In4Al4As7Sb (Pm); MACE-MPA-0 (machine-learned potential); formation energy: -0.31 eV/atom
Sr2Ca2As2O (Imm2); PBEsol; formation energy: -1.68 eV/atom
Hf2NbCr2N5 (R3m); LDA; formation energy: -1.40 eV/atom
Ba2Si3Ge (C222); SevenNet-0 (machine-learned potential); formation energy: -0.44 eV/atom
Ga5P2As3 (Imm2); PBEsol+D3(BJ) (remark: doubtful: it includes the strain energy of another functional's geometry); formation energy: -0.30 eV/atom
NaNiMnO4 (Imma); PBE+U; formation energy: -1.58 eV/atom
Mo2Ag2Cu (I4mm); PBEsol; formation energy: 0.40 eV/atom
SnZr2GeO8 (Pmm2); PBE (remark: doubtful: it includes the strain energy of another functional's geometry); formation energy: -2.35 eV/atom